Simulation summary

W-for-Si substitution at the Si-terminated CoSi2(111)/N-terminated TaN(0001) (WC-type) CSL interface, one solute atom per 0.86 nm², matched at 7:12 surface cells, rotated by 10.9°, TaN strained by -2.2% and -2.2% by RPBE (remark: not checked against measurements; an idealized interface, with no sites tried inside the TaN; a lower structure may exist; the clean interface may be only metastable) -> energy change on moving the solute from a substitutional site in bulk CoSi2 to the most stable segregation site -0.94 eV